K18SbP5 (P-6m2) by r2SCAN+rVV10 => ΔE_f -0.39 eV atom⁻¹
(121) orthorhombic Y-Fe-Ru compound YFeRu surface (Imma, No. 74) by r2SCAN => work function 3.39 eV
trigonal Fe-Co-Al compound Fe6Co2Al (P-3m1, No. 164) by r2SCAN => calculated band gap 0.00 eV
triclinic palladium zirconium fluoride PdZrF8 (P-1, No. 2) by r2SCAN+rVV10 => atomic volume 13.0 A^3/atom
monoclinic Y-Mg-Co-Ni compound Y2MgCo5Ni4 (Cm, No. 8) by r2SCAN => spontaneous magnetization 0.59 T, absolute value of the spin polarization at E_F 46 %, magnetic energy difference ΔE = E_other − E_FM (lowest-energy other order) 10 meV per magnetic atom
monoclinic zirconium molybdenum oxide ZrMo2O6 (P21/c, No. 14) by r2SCAN => atomic volume 11.6 A^3/atom
Fe3GaO4F4 (Pm) by r2SCAN+U => ΔE_f -2.20 eV atom⁻¹
orthorhombic BIr5RhScSn (Imm2, No. 44) by r2SCAN => incompressibility 265 GPa